formula, system, functional, remark, quadrupole coupling C_Q of ¹⁷O [MHz]
amorphous InGaZnO4 (cooled at 3 K/ps), "O atom (bonded to 1 In, 1 Ga and 2 Zn; 3.30 Å from the defect) at an O vacancy holding two H (charge +2; as one H on metal and a hydroxyl; the missing O was bonded to 2 In and 1 Ga; nearest metals Ga at 1.9 Å, In at 2.0 Å, In at 2.3 Å, Ga at 3.3 Å and Zn at 3.6 Å)", LAK on r²SCAN geometries, such values missed their lab check; a learned potential made the glass, -2.23